DFT results

Compound & Space group & System & Method & Remark & Lowest principal value of the saddle's elastic dipole less the ground state's orientation average (positive if it expands the crystal) [eV] & Middle principal value of the saddle's elastic dipole less the ground state's orientation average (positive if it expands the crystal) [eV] & Highest principal value of the saddle's elastic dipole less the ground state's orientation average (positive if it expands the crystal) [eV] \\
\hline
CaF2 & Fm-3m & P migration by the interstitial mechanism, path: the lowest for long-range travel within one plane, charge -1 & GGA-PBEsol & a rival form or path lies close; not checked against measurements & -7.8 & -4.8 & 10.1 \\
baddeleyite (O$_{2}$Zr) & - & W$_{i}$ migration, path: the lowest for long-range travel along one line, charge +2 & r²SCAN & a rival form or path lies close; not checked against measurements & -0.9 & 9.0 & 15.6 \\
fcc Rh & - & migration of the Mo$_{Rh}$–V$_{Rh}$ pair, path: the lowest for long-range travel & RPBE & the same calculation in PBEsol missed its lab check & -0.2 & 0.6 & 9.6 \\
β-Ga$_{2}$O$_{3}$ & C2/m & migration of the S$_{O}$–V$_{O}$ pair, path: the lowest for long-range travel along one line, charge +2 & HSE06 & not checked against measurements & -18.1 & 0.6 & 4.8 \\